Simulation summary

ordered Si0.5Ge0.5 (Pmma, orthorhombic) was studied in PBE, where its calculated smallest direct gap equals 0.613 eV.
rutile WO2 (P42/mnm) was studied in PBE, where its bulk modulus equals 291 GPa.
W2CrOsO12 (Imm2, orthorhombic) was studied in BLYP, where its volume equals 13.9 Å³ per atom.
NbMn2 Laves phase (-1.5% uniaxial strain parallel to [11-20]) was studied in PBEsol, where its net magnetic moment equals 0.21 μB per atom.